crystal, symmetry, system, functional, remark, result
monoclinic hafnium dioxide, "P2₁/c, monoclinic", "fluorine–niobium complex (Fᵢ–Nb_Hf), charge -2, spin 1, about C1 symmetry, nucleus: Hf with 7 O at 2.01 to 2.27 Å, 3.37 Å from the atom with the most spin", PBEsol on HSE06 geometries, hardly checked against measurements for such a metal; the isotropic part lacks core polarization, Hf-177 isotropic HFCC 8.44 MHz; ¹⁷⁷Hf dipolar HFC A_dip (A∥ = A_iso + 2A_dip) -0.17 MHz
(101)-oriented alpha-cristobalite SiO₂ with 4.9 Q3 Si-OH surface sites per nm², -, "band of the rock of CH2 bonded to C and Ru (mixed with the wag of CH2 bonded to C and Ru; one mode per cell) at the reacting site after the step O-H* + Ru(EtCp)(dmpd) → O-Ru(dmpd)* + EtCpH (dmpd = 2,4-dimethylpentadienyl), in-plane cell area of 1.6 nm²", rev-vdW-DF2, such values missed their lab check in r2SCAN+rVV10; the product may have lower forms, harmonic frequency 994 cm^-1